DFT results

According to r2SCAN, the (01-18) surface of rhombohedral OsCuO3 [R-3c, rhombohedral] has a workfunction of 5.03 eV.
According to r2SCAN, monoclinic PdFeTe2 [Pc, monoclinic] has a crystal density of 6.76 g/cm3, an E_compound − E_competing phases of 118 meV atom⁻¹, a cohesive energy of 3.46 eV per atom and an electronic density of states at the Fermi level N(E_F) of 0.40 per eV per atom.